[ωB97X-D3(BJ)] reaction Ta(CH3)3Cl2(g) + Si2H6(g) → Ta(SiH3)(CH3)2Cl2(g) + SiH3CH3(g): newly formed Ta–Si bond distance in product 1 = 2.62 Å, MBO(Ta–Si) for the new bond in the first product = 1.01, Hirshfeld partial charge on the Ta atom of the first product = 0.57 e, d(Si–C) of the new bond in the second product = 1.87 Å, BO_Mayer(Si–C) of the new bond in product 2 = 1.10, Hirshfeld atomic charge of Si in the second reaction product = 0.31 e
[rev-vdW-DF2] splitting of surface-bound N2H4 into surface-bound NH2NH and H on the iridium (111) surface already carrying 1.2 ethylcyclopentadienyl ligands per square nanometer, periodic surface cell of 1.61 square nanometres (remark: not checked against measurements): surface reaction energy ΔE, each adsorbate in its own cell = -0.12 eV
[r²SCAN+rVV10 on rev-vdW-DF2 geometries] adsorbate-free Al(111) surface, ordered monolayer of the thiol C6H5F9S (R-SH → RS* + ½ H2, R = 1H,1H,2H,2H-perfluorohexyl) (remark: not checked against measurements; a thicker slab binds a little more weakly; a small difference, which magnifies errors): differential reaction energy per molecule from 2.42 to 2.90 molecules/nm² (negative = favorable) = -1.8 eV, differential reaction energy per molecule from 2.90 to 3.63 molecules/nm² (negative = favorable) = -2.4 eV
[r²SCAN+rVV10] one He atom on free-standing monolayer 1H-WS2 with a vacancy of one W and three of its S neighbours (cut from the upper face), in its physisorption well on the way out below (remark: the defect has reconstructed, with an atom moved to another site): height above the sheet's mid-plane = -3.72 Å, in-plane radial distance r from the defect center = 1.85 Å, net Bader charge of helium = -0.01 e, nearest-neighbour He(guest)–W(sheet) separation = 4.06 Å, nearest-neighbour He(guest)–S(sheet) separation = 3.71 Å, max. atomic displacement (sheet) = 0.00 Å
[rev-vdW-DF2] splitting of AlH(CH3)2* into AlH(CH3)* and CH3* on the aluminum-terminated (110) face of Al3Ta already carrying 5.7 adsorbed iodine atoms per square nanometer, periodic surface cell of 1.4 square nanometres (remark: this method missed its lab check on clean surfaces' barriers; an adsorbed state may be short-lived; the layer rearranges into a higher form than its reference, and a lower one may exist; only an estimate, as no saddle converged; further bonds break past the saddle): transition-state energy relative to the adsorbed reactant = 0.27 eV
[HSE06 on r²SCAN geometries] amorphous In-Ga-Zn-O (In:Ga:Zn = 2:3:1), Ga atom (bonded to 5 O; 3.16 Å from the defect) at an O vacancy (charge 0; the missing O was bonded to 1 In and 2 Ga; nearest metals Ga at 1.6 Å, In at 1.7 Å, Ga at 2.8 Å, Ga at 3.2 Å and Ga at 3.6 Å) (remark: such values missed their lab check; a learned potential made the glass; includes a lasting rearrangement of the glass): NQCC C_Q for Ga-71 = 15.4 MHz
[PBEsol] hydroxylated (001) surface of monoclinic HfO2 with 7.6 bridging OH groups per nm², band of the antisymmetric Hf-O stretch of OH bonded to two Hf (3 modes per cell) at the reacting site after the step O-H* + HfCl4 → O-HfCl3* + HCl, slab model with a cell area of 1.1 nm² (remark: not checked against measurements; the product may have lower forms; less sure, as it couples to atoms that were held; rough, from few k-points): IR intensity per cell summed over both in-plane directions = 1300 km/mol
[harmonic transition-state theory on optB88-vdW//rev-vdW-DF2] reaction Rh(EtCp)(cod)* → Rh(cyclo[C(CHCH3)CHCHCHCH])(cod)* + H* on Rh(111), cod: 1,5-cyclooctadiene (remark: the same calculation in rev-vdW-DF2 missed its lab check on barriers; an adsorbate's ring lies on the surface, and has nearly left its metal): base-10 logarithm of the per-site reverse rate constant in s⁻¹ at 300 °C and unit coverages = -5.9